- BaPdCuGa (space group R3m): PET-MAD-S 1.6 (machine-learned potential) lowest zone-centre optic mode frequency (negative when imaginary) 56.43 1/cm
- cubic Ba2LuO6Sb (space group Fm-3m, No. 225): SCAN+rVV10 heat of formation -3.1 eV atom⁻¹
- monoclinic Ag3CdPt6 (space group Pm, No. 6), biaxial ε∥ = +2.25%, (010) plane: HSE12s calculated VBM–CBM gap 0.0 eV
- Be2Zn3S4Te (space group R3m): AM05 (remark: doubtful: it includes the strain energy of another functional's geometry) heat of formation -0.7 eV atom⁻¹
- AlBAs2 (space group R3m), -1% biaxial strain in the (0001) plane: PBEsol E(ε) − E(0) 2.384 meV atom⁻¹, half-trace of the in-plane stress tensor (compression negative) -1.994 GPa
- rhombohedral Al2Ga3P2Sb3 (space group R3m, No. 160): PBEsol heat of formation -0.2 eV atom⁻¹
- Sc2GeN (space group P63/mmc): MACE-MPA-0 (machine-learned potential) C44 76.49 GPa, Poisson's ratio νH in the Hill approximation 0.247, longitudinal acoustic velocity (polycrystalline average) 6.660 km/s, polycrystalline transverse sound velocity 3.861 km/s, Debye temperature from elastic wave velocities 511.9 K
- tetragonal AgCaMgSi2 (space group I-4m2, No. 119): r2SCAN (remark: without LO-TO splitting) maximum zone-center phonon frequency (no LO-TO splitting) 458 1/cm